Simulation summary

amorphous InGaZnO4 of low density (5.24 g/cm³), O atom (of a hydroxyl; neighbours Zn at 1.97 Å (which has 4 O), In at 2.22 Å (5 O), In at 2.46 Å (3 O); H at 0.975 Å; 0.97 Å from the defect) at interstitial H (charge -1; as a hydroxyl; nearest metals Zn at 2.5 Å, In at 2.5 Å, In at 2.6 Å, Zn at 2.6 Å and In at 3.6 Å) | r2SCAN ΔSCF (remark: a learned potential made the glass; metals trap two of the electrons, and in HSE06 such forms are almost never as stable as charge +1; includes a lasting rearrangement of the glass; without the cell's charged background, about 0.2 eV higher per unit of positive charge) | ΔEB(O 1s) with respect to the pristine-film O average 1.08 eV